Computed values

C18H32CdN6O6S2 [No. 2]; r²SCAN+rVV10; distance to the next valence band: 0.01 eV
Al3Ga4Mo2 [No. 12]; DFT (r2SCAN); field gradient Vzz (Mo): 5.47 ×10²¹ V/m²; field gradient's asymmetry (Mo): 0.48; quadrupole coupling size (Mo): 2.91 MHz; highest NQR line (Mo): 0.839 MHz
FeCu3S4 [No. 121]; hybrid DFT (HSE06); calculated band gap: 0.00 eV
ULiRb2S4 [No. 10]; r²SCAN+rVV10; field gradient Vzz (Li): 0.033 ×10²¹ V/m²; field gradient's asymmetry (Li): 0.69; quadrupole coupling size (Li): 0.032 MHz; highest NQR line (Li): 0.017 MHz
PtCaSr2Ba [No. 123]; DFT (r2SCAN); permittivity at 633 nm (ε1): -2.9; permittivity at 633 nm (ε2): 9.7
NaK2Cs3I6 [No. 12]; r²SCAN+rVV10; nearest neighbours (Na–I): 3.33 Å; nearest neighbours (K–I): 3.50 Å; nearest neighbours (Cs–I): 3.76 Å
C38H30Ge2O2Pt [No. 2]; r²SCAN+rVV10; hole mass (at 4° from [01−1]): 5.2 m_e; hole mass (at 23° from [1−10]): 13 m_e; hole mass (at 22° from a): 24 m_e
Y4SiTe2S [No. 10]; r²SCAN+rVV10; states at Fermi level with spin-orbit coupling: 0.36 per eV per atom
K3DyV2O8 [P-3m1]; r²SCAN shifted to the HSE06 gap; refractive index at 589 nm (across c): 1.84; refractive index at 589 nm (along c): 1.91
La8Ge3Se4S [No. 166]; r²SCAN+rVV10; absorption of a small sphere in water (400 to 700 nm): 15 μm²/μm³; absorption of a small sphere in water (700 to 1350 nm): 8.1 μm²/μm³
PtAcCsO3 [No. 12]; hybrid DFT (HSE06); calculated least direct gap: 2.45 eV; calculated band gap with spin-orbit coupling: 2.11 eV; calculated least direct gap with spin-orbit coupling: 2.37 eV
Ni4MnEr [No. 216]; DFT (r2SCAN); mean Bader basin volume (Er): 13.8 Å³; mean Bader basin volume (Mn): 13.1 Å³; mean Bader basin volume (Ni): 13.3 Å³